Calculated properties

With PBEsol on HSE06 geometries, we obtain for a substitutional Al impurity at the Y site complexed with a substitutional Hf impurity at the Y site (AlY–HfY) in cubic Y2O3 in Ia-3 (charge 0, spin 1/2, on the Y site with 6 O at a mean 2.28 Å and the Y site with 6 O at a mean 2.28 Å, about C1 symmetry, nucleus: O with 1 Hf at 2.08 Å and 3 Y at 2.27 to 2.33 Å, 4.16 Å from the atom with the most spin) an isotropic part of the ¹⁷O hyperfine tensor of -13.0 MHz, a uniaxial hyperfine constant b of the oxygen-17 nucleus (A∥ = a + 2b) of -1.97 MHz, an oxygen-17 quadrupole coupling constant (QCC) of -0.88 MHz and a Voronoi spin population of the atom of 0.048 electrons.
Calculations on a substitutional Ru impurity at the Zr site (RuZr) in baddeleyite (ZrO2) (charge +2, spin 1, about C1 symmetry, nucleus: O with 1 Ru at 1.90 Å and 2 Zr at 2.21 to 2.22 Å, 1.9 Å from the atom with the most spin) with DD-PBE0 on HSE06 geometries (remark: the ground state is unsure) yield an isotropic part of the ¹⁷O hyperfine tensor of -7.53 MHz, a uniaxial hyperfine constant b of the oxygen-17 nucleus (A∥ = a + 2b) of -13.8 MHz, an oxygen-17 quadrupole coupling constant (QCC) of -6.51 MHz and a Voronoi spin population of the atom of 0.220 electrons.